Q: What does HSE06 give for H_i defect in amorphous In-Mg oxide, cation ratio In:Mg = 5:1 (remark: a learned potential made the glass; not checked against measurements; some of its traps are shallow in r2SCAN, and may ionise in a larger cell)?
A: The SD over sites of E(OH beside 2 trapped e⁻) − E(hydride) at q = -1 is 0.49 eV.

Task: estimate the HISS result for H_i defect in amorphous In-Hf oxide, cation ratio In:Hf = 5:1 (remark: a learned potential made the glass; not checked against measurements; some of its traps are shallow in r2SCAN, and may ionise in a larger cell).
Answer: SD over sites of E(OH beside 2 trapped e⁻) − E(hydride) at q = -1 0.43 eV